clean W(110), methoxo(methyl)bis(methylcyclopentadienyl)hafnium adsorbed on a full inhibitor layer of butanethiol (bound by BuSH → C4H9S* + ½ H2; 6.1 per nm²), less one molecule per cell,, lateral cell area 1.48 nm², under 10 Pa of gas by transition-state theory on optB88-vdW//r²SCAN+rVV10 (remark: not checked against measurements; the reference layer relaxed to a lower form; with estimated vibrations) -> log10(equilibrium coverage) of the molecularly adsorbed species at 250 °C, as a fraction of sites and with reactions neglected -6.5
a-HfO$_2$ (6.7 OH/nm²), HfCl4 adsorbed on a full inhibitor layer of butyl(dimethylamino)dimethylsilane (bound by SiMe2(nBu)(NMe2) + H* → SiC6H15* + C2H7N; 2.5 per nm²), lateral cell area 1.19 nm², under 10 Pa of gas by transition-state theory on HSE06-D3(BJ)//r²SCAN+rVV10 (remark: not checked against measurements; one patch of a glass that a learned potential made; with estimated vibrations) -> log10(equilibrium coverage) of the molecularly adsorbed species at 250 °C, as a fraction of sites and with reactions neglected -7.3
bare TiN(100) surface, (cyclopentadienyl)tris(dimethylamido)zirconium adsorbed on a full inhibitor layer of aniline (bound by aniline → C6H6N* + ½ H2; 4.5 per nm²), lateral cell area 1.78 nm², under 10 Pa of gas by transition-state theory on rev-vdW-DF2//r²SCAN+rVV10 (remark: not checked against measurements; its electronic state is in doubt; with estimated vibrations) -> log10(equilibrium coverage) of the molecularly adsorbed species at 250 °C, as a fraction of sites and with reactions neglected -10.9
α-cristobalite SiO$_2$(101) with 4.9 Q³ silanols per nm², HfCl4 adsorbed on a full inhibitor layer of (dimethylamino)trimethylsilane (bound by SiMe3(NMe2) + H* → SiC3H9* + C2H7N; 2.5 per nm²), less one molecule per cell,, lateral cell area 1.63 nm², under 10 Pa of gas by transition-state theory on optB88-vdW//r²SCAN+rVV10 (remark: not checked against measurements; with estimated vibrations) -> log10(equilibrium coverage) of the molecularly adsorbed species at 250 °C, as a fraction of sites and with reactions neglected -2.4
clean Ru(0001), bis(ethylcyclopentadienyl)ruthenium adsorbed on a full inhibitor layer of benzenethiol (bound by PhSH → C6H5S* + ½ H2; 1.9 per nm²), less one molecule per cell,, lateral cell area 1.57 nm², under 10 Pa of gas by transition-state theory on optB88-vdW//r²SCAN+rVV10 (remark: not checked against measurements; the inhibitors move aside, over an unknown barrier; with estimated vibrations) -> log10(equilibrium coverage) of the molecularly adsorbed species at 250 °C, as a fraction of sites and with reactions neglected 0.0